formula; system; method; remark; isotropic ¹⁷O hyperfine coupling [MHz]; principal ¹⁷O hyperfine value (smallest in size) [MHz]; principal ¹⁷O hyperfine value (middle in size) [MHz]; principal ¹⁷O hyperfine value (largest in size) [MHz]
non-crystalline InGaZnO₄; "O atom (neighbours Zn at 1.93 Å (which has 4 O), Zn at 1.99 Å (4 O), Zn at 2.17 Å (4 O), In at 2.21 Å (4 O); 2.41 Å from the defect) at an O vacancy holding two H (charge +1; as two H on metals; the missing O was bonded to 2 In, 1 Ga and 1 Zn; nearest metals In at 2.1 Å, Zn at 2.2 Å, Ga at 2.3 Å, In at 2.7 Å and Zn at 3.1 Å)"; LAK on r2SCAN geometries; "a learned potential made the glass; the structure isn't a minimum in HSE06; this form is never the stable one in HSE06"; -51.1; -27.4; -27.7; -98.2